Simulation summary

According to LDA, NbS (space group P-6m2) has a mean density of states in a window of roughly ±0.2 eV centred on EF of 0.604 states/eV per atom and an avg. Fermi velocity vF of 5.767 10⁵ m/s.